Computed values

## In5GaAsPSb4 in Cm, +0.5% uniaxial strain along [100]
DFT (LDA) results
volume: 30.1 Å³/atom

## InAl3P4 in Amm2
DFT-HSE06 results
volume: 21.7 Å³/atom

## In6As5N in P31m, +1% biaxial strain in the (10-10) plane
DFT-PBEsol results
volume: 25.8 Å³/atom

## Na3SeF in Pm-3m
DFT-HSE06 results
volume: 18.3 Å³/atom